Simulation summary

InGaZnO$_4$ (amorphous, low density, 5.24 g/cm³), In atom (neighbours O at 2.09, 2.11, 2.16 and 2.34 Å; nearest metal Ga at 3.05 Å; 3.05 Å from the defect) with the most spin in its sphere at an O vacancy holding one H (charge 0; as H on metal; the missing O was bonded to 1 In, 1 Ga and 1 Zn; nearest metals Ga at 1.7 Å, Zn at 1.9 Å, Zn at 2.9 Å, In at 3.1 Å and In at 3.6 Å) / LAK on r²SCAN geometries (remark: not checked against measurements; a learned potential made the glass; it may ionize in a larger cell; the isotropic part lacks core polarization) / ¹¹⁵In hyperfine tensor average (A$_{xx}$ + A$_{yy}$ + A$_{zz}$)/3: 4489 MHz / smallest-magnitude eigenvalue of the In-115 hyperfine matrix: 4420 MHz / ¹¹⁵In A-tensor principal value (middle by absolute value): 4426 MHz / principal ¹¹⁵In hyperfine coupling constant of greatest magnitude: 4623 MHz